Within RPBE//rev-vdW-DF2, loss of a C atom from CCHC* to the Ir(111) surface, leaving CHC* + C* (remark: not checked against measurements) is found to have a ΔE_rxn (species adsorbed separately) of 0.14 eV.
The reaction H* + H* → H2(g) (recombinative desorption) at the two atoms of one dimer (Ge-H and Ge-H) on otherwise clean Ge0.875Sn0.125(001)-2×1, strained to the lattice of Ge (−1.9%) (2.56 nm² cell) was studied in HSE06-D3(BJ)//r2SCAN+rVV10 (remark: not checked against measurements; one random arrangement of the alloy; other bonds change too; the surface rearranged as it relaxed), where its energy of reaction to the separated products equals 1.16 eV, its reaction energy to the adsorbed products, before desorption equals 1.07 eV and its desorption energy of the gas-phase product equals 0.09 eV.
Within RPBE//rev-vdW-DF2, the elementary step MoOBr* + * → MoO* + Br* on Mo3Si(110) with Si termination (remark: this method puts whole depositions too far uphill) is found to have a ΔE_rxn (species adsorbed separately) of 0.56 eV.
Within RPBE//r2SCAN+rVV10, the reaction MoO2Cl2 → MoO2Cl* + Cl* (dissociative adsorption) on pristine Ni(111) surface (slab model with a 0.83 nm² lateral cell) (remark: not checked against measurements) is found to have a reaction energy relative to the separated reactants of -0.36 eV and a reaction energy at the most stable site found, from separated reactants to product of -0.78 eV.